Computed values

According to r2SCAN+rVV10, Pd4Ni2Si3 [Amm2, #38] has an E_form of -0.64 eV per atom. According to PET-MAD-S 1.6 (machine-learned potential), LiBaBi [P-6m2] has an E_form of -0.99 eV per atom. According to DFT (PBEsol), TlBiI4 [Cmmm, #65] has an E_form of -0.64 eV per atom. According to vdW-DF-cx, NbPt2 [Immm, #71] has an E_form of -0.74 eV per atom. At the DFT (PBEsol) level, PbFe2SnO6 [R3, #146] (remark: doubtful: it includes the strain energy of another functional's geometry) shows an E_form of -1.29 eV per atom. At the DFT-LDA level, ordered HgS0.5Te0.5 [P3m1, #156] shows an E_form of -0.15 eV per atom. At the r2SCAN meta-GGA level, WTaCAl [R3m] (remark: doubtful: it includes the strain energy of another functional's geometry) shows an E_form of -0.19 eV per atom. At the DFT-LDA level, TaSnSe4 [P-3m1, #164] (remark: doubtful: it includes the strain energy of another functional's geometry) shows an E_form of -0.51 eV per atom. At the DFT (PBEsol) level, Hf2MoTiO8 [P-4m2] shows an E_form of -2.97 eV per atom. At the LAK level, La2Ag3Cu3Al4 [Amm2] (remark: doubtful: it includes the strain energy of another functional's geometry) shows an E_form of -0.29 eV per atom. At the MACE-MPA-0 (machine-learned potential) level, HgIn2As2Br2 [C2, #5] (remark: doubtful: it relaxed to a cell whose proportions differ from the given one's by over 8%) shows an E_form of -0.35 eV per atom. At the r2SCAN meta-GGA level, Ti4Pt3CoSi8 [Pm, #6] shows an E_form of -0.48 eV per atom.